According to RPBE on rescaled r²SCAN geometries, an isolated 1.07 nm thick (0001) slab of Ru (P6$_3$/mmc, no. 194) ([1$\bar{1}$00] transport, 5 ML slab, 300 K) (remark: not checked against measurements) has a ballistic conductance per unit width at E − E$_F$ = -0.2 eV of 21.6 G₀/nm, a ballistic conductance per unit width at E − E$_F$ = -0.1 eV of 23.0 G₀/nm, a ballistic conductance per unit width at E − E$_F$ = +0.1 eV of 24.8 G₀/nm and a ballistic conductance per unit width at E − E$_F$ = +0.2 eV of 24.6 G₀/nm.
At the RPBE on rescaled r²SCAN geometries level, a free-standing 0.78 nm thick (111) film of RuAl (Pm-3m) (9 atomic layers, both faces Al-terminated, 300 K, current along [1-21]) (remark: not checked against measurements) shows a ballistic conductance per unit width at E − E$_F$ = -0.2 eV of 7.13 G₀/nm, a ballistic conductance per unit width at E − E$_F$ = -0.1 eV of 6.22 G₀/nm, a ballistic conductance per unit width at E − E$_F$ = +0.1 eV of 5.19 G₀/nm and a ballistic conductance per unit width at E − E$_F$ = +0.2 eV of 6.12 G₀/nm.
At the r2SCAN level, a free-standing 0.65 nm thick (112) film of TaP (I41md) (6 atomic layers, unlike faces with the top one Ta-terminated, 300 K, current along [11-1]) (remark: not checked against measurements; magnetic here, unlike the bulk, perhaps spuriously; functionals differ widely on its moments) shows a Sharvin conductance per unit width of 1.43 G₀/nm, an area-specific ballistic conductance G$_{bal}$/A of 0.170 ×10¹⁵ S/m², a (G$_{bal}$/A)/(G$_{bal}$/A)_bulk of 5.52, a conductivity normalised by its bulk value at the same constant τ of 2.60 and a ratio of majority-spin to total ballistic conductance of 47 %.
According to RPBE on rescaled r²SCAN geometries, an isolated 3.08 nm thick (10$\bar{1}$0) slab of Mo1 P1 (P$\bar{6}$m2, no. 187) (22-atomic-layer slab, asymmetrically terminated, topmost layer P, 300 K, J ∥ [0001]) (remark: not checked against measurements) has a ballistic conductance per unit width at E − E$_F$ = -0.2 eV of 25.2 G₀/nm, a ballistic conductance per unit width at E − E$_F$ = -0.1 eV of 23.5 G₀/nm, a ballistic conductance per unit width at E − E$_F$ = +0.1 eV of 22.3 G₀/nm and a ballistic conductance per unit width at E − E$_F$ = +0.2 eV of 21.4 G₀/nm.
At the PBEsol + non-self-consistent spin-orbit coupling level, an isolated 3.05 nm thick (110) slab of Pt (Fm$\bar{3}$m, no. 225) ([1$\bar{1}$0] transport, 22 ML slab, 300 K) (remark: not checked against measurements) shows a Sharvin conductance per unit width of 55.6 G₀/nm, an area-specific ballistic conductance G$_{bal}$/A of 1.41 ×10¹⁵ S/m², a (G$_{bal}$/A)/(G$_{bal}$/A)_bulk of 0.803 and a conductivity normalised by its bulk value at the same constant τ of 0.627.
According to PBEsol on rescaled r²SCAN geometries, a free-standing 0.44 nm thick (0001) film of TaSi2 (P6222) (2 atomic layers, 300 K, current along [10-10]) (remark: not checked against measurements) has a Sharvin conductance per unit width of 4.65 G₀/nm, an area-specific ballistic conductance G$_{bal}$/A of 0.826 ×10¹⁵ S/m², a (G$_{bal}$/A)/(G$_{bal}$/A)_bulk of 2.30 and a conductivity normalised by its bulk value at the same constant τ of 2.89.
At the PBEsol on rescaled r²SCAN geometries level, a free-standing 0.63 nm thick (100) film of Mo (Im-3m) (4 atomic layers, 300 K, current along [011]) (remark: not checked against measurements; functionals differ widely on its moments) shows a Sharvin conductance per unit width of 9.95 G₀/nm, an area-specific ballistic conductance G$_{bal}$/A of 1.23 ×10¹⁵ S/m², a (G$_{bal}$/A)/(G$_{bal}$/A)_bulk of 0.998 and a conductivity normalised by its bulk value at the same constant τ of 0.522.
At the PBEsol on rescaled r²SCAN geometries level, an isolated 1.12 nm thick (111) slab of Al1 Ir1 (Pm$\bar{3}$m, no. 221) (13-atomic-layer slab, Al termination on both surfaces, 300 K, current ∥ [1$\bar{2}$1]) (remark: not checked against measurements) shows a ballistic conductance per unit width at E − E$_F$ = -0.2 eV of 9.61 G₀/nm, a ballistic conductance per unit width at E − E$_F$ = -0.1 eV of 8.86 G₀/nm, a ballistic conductance per unit width at E − E$_F$ = +0.1 eV of 7.30 G₀/nm and a ballistic conductance per unit width at E − E$_F$ = +0.2 eV of 7.14 G₀/nm.
At the RPBE on rescaled r²SCAN geometries level, a free-standing 0.23 nm thick (110) film of Ta (Im-3m) (1 atomic layer, 300 K, current along [001]) (remark: not checked against measurements) shows a ballistic conductance per unit width at E − E$_F$ = -0.2 eV of 8.34 G₀/nm, a ballistic conductance per unit width at E − E$_F$ = -0.1 eV of 8.10 G₀/nm, a ballistic conductance per unit width at E − E$_F$ = +0.1 eV of 8.06 G₀/nm and a ballistic conductance per unit width at E − E$_F$ = +0.2 eV of 7.97 G₀/nm.
At the r2SCAN level, an isolated 3.01 nm thick (111) slab of Al1 Rh1 (Pm$\bar{3}$m, no. 221) (35-atomic-layer slab, Al termination on both surfaces, 300 K, current ∥ [1$\bar{2}$1]) (remark: not checked against measurements) shows a ballistic conductance per unit width at E − E$_F$ = -0.2 eV of 15.3 G₀/nm, a ballistic conductance per unit width at E − E$_F$ = -0.1 eV of 15.4 G₀/nm, a ballistic conductance per unit width at E − E$_F$ = +0.1 eV of 15.0 G₀/nm and a ballistic conductance per unit width at E − E$_F$ = +0.2 eV of 16.1 G₀/nm.
At the PBEsol on rescaled r²SCAN geometries level, a free-standing 0.77 nm thick (100) film of Ir (Fm-3m) (4 atomic layers, with 6.7 F atoms/nm² adsorbed in an ordered layer on the top face, 300 K, current along [011]) (remark: not checked against measurements) shows a ballistic conductance per unit width at E − E$_F$ = -0.2 eV of 14.3 G₀/nm, a ballistic conductance per unit width at E − E$_F$ = -0.1 eV of 14.5 G₀/nm, a ballistic conductance per unit width at E − E$_F$ = +0.1 eV of 13.7 G₀/nm and a ballistic conductance per unit width at E − E$_F$ = +0.2 eV of 12.2 G₀/nm.
According to RPBE on rescaled r²SCAN geometries, a free-standing 0.66 nm thick (100) film of CoSi (P213) (12 atomic layers, both faces Co/Si-terminated and cut 0.87 Å above the next Co/Si layer, with 5.2 H atoms/nm² adsorbed in an ordered layer on the top face, 300 K, current along the less conductive in-plane <100> axis) (remark: not checked against measurements) has a Sharvin conductance per unit width of 2.54 G₀/nm, an area-specific ballistic conductance G$_{bal}$/A of 0.294 ×10¹⁵ S/m², a (G$_{bal}$/A)/(G$_{bal}$/A)_bulk of 3.91, a conductivity normalised by its bulk value at the same constant τ of 3.20 and a ratio of majority-spin to total ballistic conductance of 46 %.
At the r2SCAN level, an isolated 1.02 nm thick (100) slab of Al3 Sc1 (Pm$\bar{3}$m, no. 221) (5 atomic layers thick, Al-terminated top and bottom, top side covered with 6 ordered H adatoms per nm², current in the [010] direction at 300 K) (remark: not checked against measurements) shows a Sharvin conductance per unit width of 7.90 G₀/nm, an area-specific ballistic conductance G$_{bal}$/A of 0.599 ×10¹⁵ S/m², a (G$_{bal}$/A)/(G$_{bal}$/A)_bulk of 1.03, a conductivity normalised by its bulk value at the same constant τ of 0.780 and a ballistic conductance normalised by that of the bare film for the same transport direction of 1.12.
According to RPBE on rescaled r²SCAN geometries, an isolated 1.23 nm thick (100) slab of Ag (Fm$\bar{3}$m, no. 225) ([001] transport, 6 ML slab, 300 K) (remark: not checked against measurements) has a Sharvin conductance per unit width of 12.5 G₀/nm, an area-specific ballistic conductance G$_{bal}$/A of 0.764 ×10¹⁵ S/m², a (G$_{bal}$/A)/(G$_{bal}$/A)_bulk of 0.929 and a conductivity normalised by its bulk value at the same constant τ of 0.890.
At the r²SCAN on rescaled PBEsol geometries level, an isolated 0.49 nm thick (11$\bar{2}$0) slab of Co (P6$_3$/mmc, no. 194) ([0001] transport, 4 ML slab, 300 K) (remark: not checked against measurements) shows a ballistic conductance per unit width at E − E$_F$ = -0.2 eV of 8.29 G₀/nm, a ballistic conductance per unit width at E − E$_F$ = -0.1 eV of 7.37 G₀/nm, a ballistic conductance per unit width at E − E$_F$ = +0.1 eV of 6.68 G₀/nm and a ballistic conductance per unit width at E − E$_F$ = +0.2 eV of 7.56 G₀/nm.
According to PBEsol on rescaled r²SCAN geometries, an isolated 0.83 nm thick (111) slab of Cu (Fm$\bar{3}$m, no. 225) ([10$\bar{1}$] transport, 4 ML slab, 300 K) (remark: not checked against measurements) has a Sharvin conductance per unit width of 13.2 G₀/nm, an area-specific ballistic conductance G$_{bal}$/A of 1.24 ×10¹⁵ S/m², a (G$_{bal}$/A)/(G$_{bal}$/A)_bulk of 1.05 and a conductivity normalised by its bulk value at the same constant τ of 0.985.
According to r²SCAN on rescaled PBEsol geometries, an isolated 1.2 nm thick (110) slab of Al1 Co1 (Pm$\bar{3}$m, no. 221) ([001] transport, 6 ML slab, 300 K) (remark: not checked against measurements) has a ballistic conductance per unit width at E − E$_F$ = -0.2 eV of 10.5 G₀/nm, a ballistic conductance per unit width at E − E$_F$ = -0.1 eV of 11.1 G₀/nm, a ballistic conductance per unit width at E − E$_F$ = +0.1 eV of 9.47 G₀/nm and a ballistic conductance per unit width at E − E$_F$ = +0.2 eV of 9.76 G₀/nm.
According to PBEsol + non-self-consistent spin-orbit coupling on rescaled r²SCAN geometries, a free-standing 4.97 nm thick (0001) film of WC (P-6m2) (35 atomic layers, both faces W-terminated, 300 K, current along [11-20]) (remark: not checked against measurements) has a ballistic conductance per unit width at E − E$_F$ = -0.2 eV of 24.8 G₀/nm, a ballistic conductance per unit width at E − E$_F$ = -0.1 eV of 22.7 G₀/nm, a ballistic conductance per unit width at E − E$_F$ = +0.1 eV of 18.1 G₀/nm and a ballistic conductance per unit width at E − E$_F$ = +0.2 eV of 16.0 G₀/nm.
According to r2SCAN, an isolated 1.15 nm thick (111) slab of Al (Fm$\bar{3}$m, no. 225) (thickness: 5 atomic layers, top-side adsorbate: ordered O at 7.3 atoms/nm², temperature: 300 K, transport direction: [10$\bar{1}$]) (remark: not checked against measurements) has a Sharvin conductance per unit width of 12.4 G₀/nm, an area-specific ballistic conductance G$_{bal}$/A of 0.833 ×10¹⁵ S/m², a (G$_{bal}$/A)/(G$_{bal}$/A)_bulk of 0.607, a conductivity normalised by its bulk value at the same constant τ of 0.349 and a ballistic conductance normalised by that of the bare film for the same transport direction of 0.603.
At the r2SCAN level, an isolated 0.66 nm thick (111) slab of Rh (Fm$\bar{3}$m, no. 225) ([1$\bar{2}$1] transport, 3 ML slab, 300 K) (remark: not checked against measurements) shows a ballistic conductance per unit width at E − E$_F$ = -0.2 eV of 18.1 G₀/nm, a ballistic conductance per unit width at E − E$_F$ = -0.1 eV of 18.0 G₀/nm, a ballistic conductance per unit width at E − E$_F$ = +0.1 eV of 16.5 G₀/nm and a ballistic conductance per unit width at E − E$_F$ = +0.2 eV of 16.6 G₀/nm.
According to r2SCAN, an isolated 0.77 nm thick (100) slab of Ni1 Si1 (Pnma, no. 62) (12 atomic layers, Si termination top and bottom, bulk-truncated d$_{12}$(Si–Ni) = 0.87 Å, ordered Cl adatoms (5.4 nm⁻²) on the top face only, 300 K, I ∥ [010]) (remark: not checked against measurements) has a Sharvin conductance per unit width of 5.65 G₀/nm, an area-specific ballistic conductance G$_{bal}$/A of 0.571 ×10¹⁵ S/m², a (G$_{bal}$/A)/(G$_{bal}$/A)_bulk of 1.01, a conductivity normalised by its bulk value at the same constant τ of 0.625 and a ballistic conductance normalised by that of the bare film for the same transport direction of 0.872.
At the RPBE on rescaled r²SCAN geometries level, an isolated 0.78 nm thick (110) slab of Mo3 Si1 (Pm$\bar{3}$n, no. 223) (9-atomic-layer slab, Si termination on both surfaces, 300 K, current ∥ [001]) (remark: not checked against measurements) shows a Sharvin conductance per unit width of 5.31 G₀/nm, an area-specific ballistic conductance G$_{bal}$/A of 0.525 ×10¹⁵ S/m², a (G$_{bal}$/A)/(G$_{bal}$/A)_bulk of 0.653 and a conductivity normalised by its bulk value at the same constant τ of 0.376.
According to PBEsol on rescaled r²SCAN geometries, an isolated 0.99 nm thick (110) slab of Al2 Cu1 (I4/mcm, no. 140) (atomic layers: 9, termination: Al on both faces, as-cut spacing to next Al layer: 1.35 Å, adsorbate: ordered H on top face, coverage: 4.9 atoms/nm², temperature: 300 K, transport direction: [001]) (remark: not checked against measurements) has a Sharvin conductance per unit width of 8.86 G₀/nm, an area-specific ballistic conductance G$_{bal}$/A of 0.692 ×10¹⁵ S/m², a (G$_{bal}$/A)/(G$_{bal}$/A)_bulk of 0.605, a conductivity normalised by its bulk value at the same constant τ of 0.393 and a ballistic conductance normalised by that of the bare film for the same transport direction of 0.747.
At the PBEsol on rescaled r²SCAN geometries level, an isolated 4.04 nm thick (110) slab of W (Im$\bar{3}$m, no. 229) ([001] transport, 18 ML slab, 300 K) (remark: not checked against measurements) shows a Sharvin conductance per unit width of 52.8 G₀/nm, an area-specific ballistic conductance G$_{bal}$/A of 1.02 ×10¹⁵ S/m², a (G$_{bal}$/A)/(G$_{bal}$/A)_bulk of 1.03 and a conductivity normalised by its bulk value at the same constant τ of 0.939.
At the PBEsol on rescaled r²SCAN geometries level, an isolated 0.68 nm thick (110) slab of Mo1 Si2 (I4/mmm, no. 139) ([1$\bar{1}$$\bar{1}$] transport, 3 ML slab, 300 K) (remark: not checked against measurements) shows a Sharvin conductance per unit width of 5.37 G₀/nm, an area-specific ballistic conductance G$_{bal}$/A of 0.614 ×10¹⁵ S/m², a (G$_{bal}$/A)/(G$_{bal}$/A)_bulk of 3.94 and a conductivity normalised by its bulk value at the same constant τ of 2.69.
According to PBEsol on rescaled r²SCAN geometries, an isolated 0.92 nm thick (100) slab of N1 Zr1 (Fm$\bar{3}$m, no. 225) ([001] transport, 4 ML slab, 300 K) (remark: not checked against measurements) has a Sharvin conductance per unit width of 11.3 G₀/nm, an area-specific ballistic conductance G$_{bal}$/A of 0.963 ×10¹⁵ S/m², a (G$_{bal}$/A)/(G$_{bal}$/A)_bulk of 0.910 and a conductivity normalised by its bulk value at the same constant τ of 0.775.
According to r2SCAN, an isolated 4.04 nm thick (111) slab of Ni1 Si2 (Fm$\bar{3}$m, no. 225) ([1$\bar{2}$1] transport at 300 K, 39 atomic layers, two Si-terminated surfaces with an as-cut outer Si–Ni interlayer distance of 0.78 Å) (remark: not checked against measurements) has a ballistic conductance per unit width at E − E$_F$ = -0.2 eV of 22.0 G₀/nm, a ballistic conductance per unit width at E − E$_F$ = -0.1 eV of 23.8 G₀/nm, a ballistic conductance per unit width at E − E$_F$ = +0.1 eV of 27.1 G₀/nm and a ballistic conductance per unit width at E − E$_F$ = +0.2 eV of 28.7 G₀/nm.
According to PBEsol on rescaled r²SCAN geometries, an isolated 0.67 nm thick (100) slab of Nb1 P1 (I4$_1$md, no. 109) ([010] transport, 4 ML slab, 300 K) (remark: not checked against measurements) has a ballistic conductance per unit width at E − E$_F$ = -0.2 eV of 4.24 G₀/nm, a ballistic conductance per unit width at E − E$_F$ = -0.1 eV of 3.64 G₀/nm, a ballistic conductance per unit width at E − E$_F$ = +0.1 eV of 4.69 G₀/nm and a ballistic conductance per unit width at E − E$_F$ = +0.2 eV of 3.54 G₀/nm.
At the r2SCAN level, an isolated 0.82 nm thick (110) slab of Ru1 Si1 (Pm$\bar{3}$m, no. 221) ([1$\bar{1}$0] transport, 4 ML slab, 300 K) (remark: not checked against measurements) shows a Sharvin conductance per unit width of 6.65 G₀/nm, an area-specific ballistic conductance G$_{bal}$/A of 0.625 ×10¹⁵ S/m², a (G$_{bal}$/A)/(G$_{bal}$/A)_bulk of 1.45 and a conductivity normalised by its bulk value at the same constant τ of 0.862.
At the r2SCAN level, an isolated 0.64 nm thick (001) slab of Si2 Ti1 (Fddd, no. 70) (a < b < c, 3 atomic layers thick, T = 300 K, transport along [100]) (remark: not checked against measurements) shows a ballistic conductance per unit width at E − E$_F$ = -0.2 eV of 4.82 G₀/nm, a ballistic conductance per unit width at E − E$_F$ = -0.1 eV of 5.11 G₀/nm, a ballistic conductance per unit width at E − E$_F$ = +0.1 eV of 5.56 G₀/nm and a ballistic conductance per unit width at E − E$_F$ = +0.2 eV of 5.78 G₀/nm.